[DFT (r2SCAN)] Sc₃VRu₄ [R-3m, No. 166]: unit-cell edge length a = 4.436 Å, unit-cell edge length c = 21.74 Å
[hybrid DFT (HSE06)] Sc₈As₃Te₃Se [R-3m, No. 166], neutral antisite selenium on the arsenic sublattice, supercell size: 30 atoms: electronic density of states near the Fermi level (within about 0.4 eV) = 0.421 states/eV per atom
[MACE-MPA-0+D3(BJ) (machine-learned potential)] Na₃Ba₃SbBi₂ [P31m, No. 157], neutral bismuth self-interstitial, relative to the pure elements, supercell of 27 atoms: E_f = 1.3 eV
[OFR2] Ni2GeO4 [Fd-3m], Cr substituting for Ni, 1 in 8 (remark: doubtful: the moment doesn't fit the electron count, so bands are partly filled on this k-mesh): total spin magnetic moment of the cell = 16.16 μ_B, maximum atom-resolved spin moment = 2.810 μ_B
[DFT-PBEsol] Co₂AgCu(100) surface [I4/mmm, No. 139], 8.9-Å-thick slab: maximum atom-resolved spin moment = 1.880 μ_B
[TASK] CaCuPtO₄ [Imma, No. 74]: reflectance at 589 nm = 20.48 %, refractive index at 589 nm = 2.583, imaginary refractive index (589 nm) = 0.394, refractive index at 193 nm = 2.011, imaginary refractive index (193 nm) = 0.915
[DFT (r2SCAN)] Ge₃Si₇C₂ [Cm, No. 8], substitutional boron impurity at the carbon site (next to 2 Ge and 2 Si), site fraction 1/6: ΔE_sub = -0.5 eV
[HSE06+D3(BJ)] Hf₄PtS₁₀ [C2/m, No. 12], two-dimensional (2D) nanosheet, 2 layers thick: calculated energy band gap = 2.0 eV
[DFT-PBEsol] W₄C₃ [I4/mmm, No. 139], neutral tungsten vacancy (4-fold site), supercell size: 35 atoms: electronic density of states near the Fermi level (within about 0.4 eV) = 0.402 states/eV per atom
[SG4] BaHfSn₂O₇ [C2, No. 5]: V/N = 16 Å^3/atom
[DFT (LDA)] In₂S₅ [C2/m, No. 12]: electron effective mass = 0.28 m0
[r2SCAN+rVV10] W₃MoS₄Te₄ [Cm, No. 8]: calculated energy band gap = 1.1 eV
[DFT (r2SCAN)] WCo(10-10) surface [P6₃/mmc, No. 194], 8.3-Å-thick slab: WF = 4.8 eV
[SOGGA] YCoAl2 [Cmcm], (001) surface, 7.0 Å film: WF = 4.0 eV
[PET-OMat-S (machine-learned potential)] Sc5AgSe8 [F-43m]: bulk modulus B_0 = 58 GPa
[DFT (r2SCAN)] RuPSe [P2₁/c, No. 14], substitutional tellurium impurity at the phosphorus site, 8.33% Te doping: unit-cell edge length a = 5.982 Å, unit-cell parameter b = 5.974 Å, unit-cell edge length c = 6.052 Å, mean distance between the dopant and its 4 nearest neighbours = 2.540 Å, atomic volume change ΔΩ/Ω_0 = 2.274 %